Calculations on TiNiSi-type MnCoGe with r2SCAN yield a heat of formation of -0.22 eV/atom.

With r2SCAN, we obtain for Ra3Ru2O9 [R-3c] a maximum on-site magnetic moment of 0.94 μB, a net magnetization of 0.22 T and a lowest energy among non-FM spin configurations, referenced to FM of 10 meV per magnetic atom.

Calculations on beta-CdP2 [P43212] with r2SCAN yield a heat of formation of -0.20 eV/atom.

Calculations on spinel CdCo2O4 with r2SCAN yield a heat of formation of -1.32 eV/atom.